α-quartz SiO2 [P3221], C on Si's site next to F on O's site, net spin 0 μB at charge +1 and 1 μB at charge 0, in a metastable form at charge 0 by HISS → offset ΔQ of the potential energy curve minima for charge states +1 and 0 2.63 amu^½ Å, maximum atomic displacement between charge states +1 and 0 0.19 Å
HfO2/GaN(0001) interface with a nearby nitrogen vacancy, 1.5 Å into the GaN from interface 1, the Ga face, (0001), of GaN against HfO2, at a site bonded to 4 Ga by HSE (remark: one site in one model; one charge is only metastable; the defect moves or rebonds away from this site; includes a wider rearrangement of the stack; this method missed its lab check; includes rebonding) → total mass-weighted displacement, +1/-1 24.1 amu^½ Å
zinc-blende GaAs [F-43m], interstitial Fe, net spin 4 μB at charge +2 and 3 μB at charge +1, in a metastable form at charge +2 by r²SCAN (remark: one charge would lose its carrier to a band) → offset ΔQ of the potential energy curve minima for charge states +2 and +1 2.80 amu^½ Å, maximum atomic displacement between charge states +2 and +1 0.23 Å
wurtzite GaN [P63mc], As on N's site next to a vacancy of N, net spin 0 μB at charge +3 and 1 μB at charge +2, in a metastable form at charge +2 by DD-r2SCAN (remark: one charge is never the lowest (negative U)) → offset ΔQ of the potential energy curve minima for charge states +3 and +2 4.18 amu^½ Å, maximum atomic displacement between charge states +3 and +2 0.29 Å
4H-SiC [P63mc], P on Si's site next to a vacancy of C, on the quasi-cubic site of C and the quasi-cubic site of Si, net spin 0 μB at charge +1 and 1 μB at charge 0, in a metastable form at charge +1 by HSE → offset ΔQ of the potential energy curve minima for charge states +1 and 0 1.71 amu^½ Å, maximum atomic displacement between charge states +1 and 0 0.19 Å
α-Al2O3 [R-3c], C on O's site next to a vacancy of O, net spin 1 μB at charge -1 and 0 μB at charge -2, in a metastable form at charge -2 by r²SCAN → offset ΔQ of the potential energy curve minima for charge states -1 and -2 2.05 amu^½ Å, maximum atomic displacement between charge states -1 and -2 0.27 Å
zincblende InP [F-43m], rhodium-for-indium substitution, net spin 2 μB at charge 0 and 3 μB at charge -1 by DD-r2SCAN (remark: the spin is unsure) → offset ΔQ of the potential energy curve minima for charge states 0 and -1 2.38 amu^½ Å, maximum atomic displacement between charge states 0 and -1 0.12 Å
Si vacancy near the interface between SiO2 and relaxed Si0.25Ge0.75(001), 2.4 Å into the Si0.25Ge0.75 from interface 1, at a site bonded to 2 Ge + 2 Si by HSE (remark: one site in one model; one charge is only metastable; the defect moves or rebonds away from this site; its rebonding leaves an atom further out short of a bond; not converged with the cell's size; this method missed its lab check) → total mass-weighted displacement, -3/-4 2.7 amu^½ Å
oxygen vacancy near the interface between Al2O3 and As-terminated GaAs(001), 4.7 Å into the amorphous Al2O3 from interface 1, the upper As-terminated (001) face of GaAs against Al2O3, at a site bonded to 2 Al by HSE (remark: one site in one model; one charge is only metastable; a lower structure may be missing; this method missed its lab check; includes rebonding) → total mass-weighted displacement, +2/+1 10.2 amu^½ Å
m-HfO2, aluminum-for-hafnium substitution complexed with an aluminum-for-hafnium substitution, net spin 1 μB at charge -1 and 0 μB at charge -2, in a metastable form at charge -1 by r²SCAN (remark: one charge is never the lowest (negative U)) → offset ΔQ of the potential energy curve minima for charge states -1 and -2 2.55 amu^½ Å, maximum atomic displacement between charge states -1 and -2 0.21 Å
zinc-blende ZnSe [F-43m], Se on Zn's site, net spin 0 μB at charge +2 and 1 μB at charge +1 by HISS → offset ΔQ of the potential energy curve minima for charge states +2 and +1 5.16 amu^½ Å, maximum atomic displacement between charge states +2 and +1 0.50 Å
zincite (ZnO), tin-for-zinc substitution, net spin 0 μB at charge +2 and 1 μB at charge +1 by HISS → offset ΔQ of the potential energy curve minima for charge states +2 and +1 1.26 amu^½ Å, maximum atomic displacement between charge states +2 and +1 0.12 Å
beta-Si3N4 [P63/m], Al on Si's site next to interstitial H, net spin 0 μB at charge 0 and 1 μB at charge -1, in a metastable form at charge 0 by DD-r2SCAN (remark: one charge is never the lowest (negative U)) → offset ΔQ of the potential energy curve minima for charge states 0 and -1 1.90 amu^½ Å, maximum atomic displacement between charge states 0 and -1 1.11 Å
near-interface O interstitial in HfO2/Si(001), 0.7 Å into the Si from interface 1, the upper (001) face of Si against HfO2, bonded to 2 Si at charge 0, bonded to 1 Hf + 2 Si at charge -2 by HSE (remark: one site in one model; one charge is only metastable; this method missed its lab check; includes rebonding) → total mass-weighted displacement, 0/-2 15.8 amu^½ Å
cubic GaP, iridium-for-gallium substitution, net spin 3 μB at charge -1 and 2 μB at charge -2 by HSE (remark: the spin is unsure) → offset ΔQ of the potential energy curve minima for charge states -1 and -2 2.74 amu^½ Å, maximum atomic displacement between charge states -1 and -2 0.14 Å
InGaZnO4 [P2/m], nitrogen-for-oxygen substitution complexed with antisite zinc on the gallium sublattice, with its cations ordered, on the O site with 2 Ga + 2 Zn neighbours at a mean 1.99 Å, net spin 2 μB at charge 0 and 1 μB at charge -1, in a metastable form at charge -1 by HSE (remark: one charge is never the lowest (negative U); the pair isn't bound at some charges) → offset ΔQ of the potential energy curve minima for charge states 0 and -1 2.10 amu^½ Å, maximum atomic displacement between charge states 0 and -1 0.11 Å
hexagonal La2O3 [P-3m1], Cu on La's site, net spin 1 μB at charge -1 and 0 μB at charge -2 by HSE (remark: it has rearranged away from the named sites) → offset ΔQ of the potential energy curve minima for charge states -1 and -2 7.83 amu^½ Å, maximum atomic displacement between charge states -1 and -2 1.13 Å
C [Fd-3m], N on C's site next to a vacancy of C, net spin 2 μB at charge -1 and 1 μB at charge -2 by HISS → offset ΔQ of the potential energy curve minima for charge states -1 and -2 0.36 amu^½ Å, maximum atomic displacement between charge states -1 and -2 0.04 Å
O interstitial near the interfaces of HfO2 on SiO2 on Si(110), 0.0 Å into the amorphous SiO2 from interface 1, the upper (110) face of Si against SiO2, bonded to 2 Si at charge +2, bonded to 2 Si at charge 0 by HSE (remark: one site in one model; one charge is only metastable; its rebonding leaves an atom further out short of a bond; a charge may be bound only by the small cell; this method missed its lab check; includes rebonding) → total mass-weighted displacement, +2/0 17.4 amu^½ Å
HfZrO4 [Pc], Fe on Hf's site, net spin 6 μB at charge 0 and 5 μB at charge -1 by HSE (remark: the same atoms are lower as another defect; the spin is unsure) → offset ΔQ of the potential energy curve minima for charge states 0 and -1 2.97 amu^½ Å, maximum atomic displacement between charge states 0 and -1 0.21 Å
wurtzite AlN [P63mc], boron-for-aluminum substitution complexed with hydrogen in an interstitial position, net spin 1 μB at charge 0 and 0 μB at charge -1, in a metastable form at charge -1 by r²SCAN (remark: one charge is never the lowest (negative U)) → offset ΔQ of the potential energy curve minima for charge states 0 and -1 1.53 amu^½ Å, maximum atomic displacement between charge states 0 and -1 0.16 Å
tetragonal rutile SnO2, tin monovacancy, net spin 1 μB at charge -3 and 0 μB at charge -4 by DD-r2SCAN (remark: an unsure charge correction) → offset ΔQ of the potential energy curve minima for charge states -3 and -4 3.01 amu^½ Å, maximum atomic displacement between charge states -3 and -4 0.20 Å
monoclinic ZrO2 [P21/c], nitrogen in an interstitial position, net spin 0 μB at charge +3 and 1 μB at charge +2 by HSE → offset ΔQ of the potential energy curve minima for charge states +3 and +2 2.08 amu^½ Å, maximum atomic displacement between charge states +3 and +2 0.14 Å
diamond cubic Si, aluminum on a lattice site complexed with platinum on a lattice site, net spin 1 μB at charge 0 and 0 μB at charge -1 by HSE (remark: the spin is unsure) → offset ΔQ of the potential energy curve minima for charge states 0 and -1 2.58 amu^½ Å, maximum atomic displacement between charge states 0 and -1 0.14 Å
α-quartz GeO2, yttrium-for-germanium substitution, net spin 1 μB at charge 0 and 0 μB at charge -1 by r²SCAN (remark: the same atoms are lower as another defect) → offset ΔQ of the potential energy curve minima for charge states 0 and -1 7.99 amu^½ Å, maximum atomic displacement between charge states 0 and -1 0.64 Å
indium substituting for hafnium near the interface of amorphous HfO2 on amorphous In2O3, 0.4 Å into the amorphous HfO2 from interface 1, at a site bonded to 6 O by HSE (remark: one site in one model; involves a charge at which the stack's own anions bond to each other; not converged with the cell's size; this method missed its lab check; includes rebonding) → total mass-weighted displacement, +1/-1 18.6 amu^½ Å
interstitial Si near the interface of SiO2 on Si(001) (model 3), 4.2 Å into the amorphous SiO2 from interface 1, bonded to 4 O at charge +2, bonded to 3 O + 1 Si at charge 0 by HSE (remark: one site in one model; one charge is only metastable; the defect moves or rebonds away from this site; this method missed its lab check; includes rebonding) → total mass-weighted displacement, +2/+1 12.7 amu^½ Å
rutile TiO2 [P42/mnm], copper-for-titanium substitution, net spin 2 μB at charge -1 and 1 μB at charge -2 by HISS (remark: depends on the cell's size) → offset ΔQ of the potential energy curve minima for charge states -1 and -2 1.85 amu^½ Å, maximum atomic displacement between charge states -1 and -2 0.14 Å
cubic BAs [F-43m], Cu on B's site, net spin 1 μB at charge -1 and 0 μB at charge -2 by DD-r2SCAN → offset ΔQ of the potential energy curve minima for charge states -1 and -2 1.25 amu^½ Å, maximum atomic displacement between charge states -1 and -2 0.06 Å
diamond-cubic Ge [Fd-3m], P on Ge's site next to P on Ge's site, net spin 0 μB at charge +2 and 1 μB at charge +1 by r²SCAN (remark: the pair isn't bound at some charges; one charge would lose its carrier to a band) → offset ΔQ of the potential energy curve minima for charge states +2 and +1 3.54 amu^½ Å, maximum atomic displacement between charge states +2 and +1 0.21 Å
interstitial O near the interface of SiO2 on the polar faces of 4H-SiC (model 3), 0.7 Å into the amorphous SiO2 from interface 1, the Si face, (0001), of 4H-SiC against SiO2, bonded to 1 C + 1 Si at charge +2, bonded to 2 Si at charge -2 by HSE (remark: one site in one model; this method missed its lab check; includes rebonding) → total mass-weighted displacement, +2/0 4.9 amu^½ Å
O vacancy near the SiO2/Si0.75Ge0.25(110) interface, with Si0.75Ge0.25 strained to Si, 4.3 Å into the amorphous SiO2 from interface 1, at a site bonded to 2 Si by HSE (remark: one site in one model; one charge is only metastable; this method missed its lab check) → total mass-weighted displacement, +2/+1 3.5 amu^½ Å